Calculated properties

Within r²SCAN+D3(BJ), Al2SeS (P3m1) (+4.5% biaxial strain in the (0001) plane) is found to have a lattice parameter a of 3.811 angstrom, a cell parameter along the c axis of 31.43 angstrom, a mass density of 2.772 g cm⁻³, a mean nearest-neighbour distance of 2.422 angstrom, a shortest center-to-vertex distance in the Al coordination polyhedron of 2.382 angstrom and a d_max from Al to its first coordination shell of 2.568 angstrom.
Within PBE, AlGa₂ScO₆ (R3, no. 146) is found to have a lattice parameter a of 5.093 angstrom, a cell parameter along the c axis of 13.58 angstrom, a mass density of 5.018 g cm⁻³ and a mean nearest-neighbour distance of 1.942 angstrom.